First-principles data

Task: estimate the DFT (PBEsol) result for Tl3SbSe3 [R3m, No. 160] (remark: doubtful).
Answer: relative permittivity εr (electronic contribution, averaged over directions) 14.49, κl,avg (300 K) 0.263 W/m·K, 300 K lattice thermal conductivity (LTC) transverse to the c axis 0.287 W/m·K, lattice thermal conductivity κL along c at 300 K 0.216 W/m·K, isotropic average of the lattice thermal conductivity tensor at 300 K in the absence of isotopic disorder 0.264 W/m·K and n_avg (long-wavelength limit, mean over directions) 3.806

Q: What does PET-OMat-S (machine-learned potential) give for InGa2B2As5 [R3m, No. 160] (P = 6 GPa)?
A: The volume per atom is 19.2 A^3/atom.

Q: What does DFT (PBEsol) give for LiSr2CuAs2 [P-6m2]?
A: The lowest optical phonon frequency at Γ (imaginary shown as negative) is 93.31 cm^-1.

Q: What does DFT (PBEsol) give for Sr5Ga [P4/mmm, No. 123]?
A: The resistivity–mean free path product in the basal plane is 31.41 10⁻¹⁶ Ω m², the ρλ product along [001] is 74.03 10⁻¹⁶ Ω m², the isotropic Poisson ratio (VRH) is 0.234, the vL (polycrystal) is 3.071 km/s, the polycrystalline transverse sound velocity is 1.809 km/s and the Debye temperature ΘD from the average sound velocity is 169.9 K.